First-principles data

monoclinic Ba2Sn3O8 [C2/m], tin-on-barium antisite by DD-RSH-CAM (remark: further charges may be stable) → transition level above valence band (+2/+1) 2.73 eV, transition level below conduction band (+2/+1) 2.79 eV, transition level above valence band (+1/0) 2.75 eV, transition level below conduction band (+1/0) 2.77 eV
La2O2Te [I4/mmm], La vacancy by HSE → transition level above valence band (0/-1) 0.02 eV, transition level below conduction band (0/-1) 2.76 eV, transition level above valence band (-1/-2) 0.07 eV, transition level below conduction band (-1/-2) 2.71 eV, transition level above valence band (-2/-3) 0.15 eV, transition level below conduction band (-2/-3) 2.63 eV
LiAgBi2S4 [P2/m], Bi vacancy, site 1e at 0.5 0.5 0 by HSE (remark: further charges may be stable) → transition level above valence band (+1/-3) 0.03 eV, transition level below conduction band (+1/-3) 1.16 eV
trigonal Sr3Al3Ge2SbO14 [P321], oxygen vacancy, 2d site at (1/3, 2/3, 0.82) by r2SCAN with HSE06 band edges (remark: further charges may be stable) → transition level above valence band (+2/0) 2.21 eV, transition level below conduction band (+2/0) 3.26 eV
tetragonal Li4UO5 [I4/m], interstitial hydrogen by DD-RSH-CAM → transition level above valence band (+1/0) 2.95 eV, transition level below conduction band (+1/0) 2.86 eV
monoclinic HfZrO4 [Pc], titanium dopant on a hafnium site adjacent to an yttrium dopant on a zirconium site, chemically ordered alloy by PBE0 (remark: the host may rearrange around Ti_Hf–Y_Zr(+1)) → transition level above valence band (+1/0) 1.01 eV
monoclinic GaAlO3, aluminum self-interstitial by HSE → transition level above valence band (+3/+1) 3.81 eV, transition level below conduction band (+3/+1) 1.38 eV
orthorhombic BiVO4 [Pbcn], vanadium-on-bismuth antisite by HSE → transition level above valence band (+2/+1) 1.08 eV, transition level below conduction band (+2/+1) 2.65 eV, transition level above valence band (+1/0) 2.06 eV, transition level below conduction band (+1/0) 1.67 eV, transition level above valence band (0/-1) 2.94 eV, transition level below conduction band (0/-1) 0.79 eV